1. amorphous SiO2 with 1.4 × 10¹⁴ free OH groups/cm², etch step (*O)3Si(OH) + HF(g) + NH3(g) → (*O)2SiF(OH) + *OH + NH3(g) (HF breaking the Si-O back bond, with NH3 as the proton's relay), at the silicon atom originally bound to oxygen at 1.62, 1.64, 1.64 and 1.66 Å, with the 1.66 Å bond being cleaved, 1.45 nm² slab model: transition-state theory on HSE06-D3(BJ)//r²SCAN+rVV10 with a ωB97M-V cluster correction (remark: r2SCAN+rVV10 missed its lab check on barriers; a higher saddle may lie on the way; one patch of a glass that a learned potential made; one site of one small amorphous model; the barrier may be largely the molecule's release from another site; the saddle may be that of another motion; the surface is metastable, as it has a lower form) log₁₀ of the surface reaction rate constant k (s⁻¹) from the adsorbed state at 25 °C -5.8, log₁₀ of the surface reaction rate constant k (s⁻¹) from the adsorbed state at 250 °C 2.4, log₁₀ of the surface reaction rate constant k (s⁻¹) from the adsorbed state at 600 °C 6.7